Task: estimate the DFT (PBEsol) result for Ta2Cu3 [I4/mmm].
Answer: DOS near E_F (about ±0.4 eV) 0.758 states/eV per atom

Task: estimate the TM result for the neutral point defect v_Hf (site 2 of 2) in Hf3ZrRu4 [Pmmm] (32-atom supercell).
Answer: DOS near E_F (about ±0.4 eV) 0.315 states/eV per atom

Q: What does HISS give for the point defect Mn_Ta (site 2 of 2) in TaIr [Pmma] (1 out of 12)?
A: The DOS near E_F (about ±0.4 eV) is 0.500 states/eV per atom, the DOS spin polarization near E_F is 3.04 %, the net magnetic moment of the simulation cell (spin only) is 3.108 μ_B and the maximum local spin moment is 4.247 μ_B.

Q: What does DFT (PBEsol) give for the neutral point defect Fe_Co in Fe4CoAl2 [R-3m] (28-atom supercell) (remark: doubtful)?
A: The DOS near E_F (about ±0.4 eV) is 0.928 states/eV per atom, the DOS spin polarization near E_F is 19.91 %, the net magnetic moment of the simulation cell (spin only) is 28.15 μ_B and the maximum local spin moment is 2.132 μ_B.

Task: estimate the HSE06 hybrid DFT result for the point defect Mn_Co (9-fold site) in ZrCoZn [P31m] (1 out of 9).
Answer: DOS near E_F (about ±0.4 eV) 0.570 states/eV per atom

Q: What does r2SCAN meta-GGA give for the point defect Ti_Hf (site 1 of 2) in Hf2InTe4 [P2/m] (1 out of 8)?
A: The DOS near E_F (about ±0.4 eV) is 0.449 states/eV per atom.

Task: estimate the DFT (PBEsol) result for ScHf4Zn5 [P4/mmm].
Answer: DOS near E_F (about ±0.4 eV) 0.590 states/eV per atom

Task: estimate the r2SCAN meta-GGA result for the point defect Cu_Ag in Fr2AgF6 [Fm-3m] (1 out of 4).
Answer: DOS near E_F (about ±0.4 eV) 0.228 states/eV per atom, DOS spin polarization near E_F 96.07 %, net magnetic moment of the simulation cell (spin only) 4 μ_B and maximum local spin moment 0.941 μ_B